DFT results

crystal; case; method; remark; mean length of the stretching bonds [Å]
hydroxyl-terminated monoclinic HfO2(-111) with 2.3 terminal and 2.3 bridged OH per nm²; band of the O-H stretch of OH bonded to two Hf (one mode per cell) at the reacting site after the step O-H* + SiMe3(NMe2) → O-SiMe3* + HNMe2, A_cell = 1.3 nm²; DFT-PBEsol; the product may have lower forms; 0.976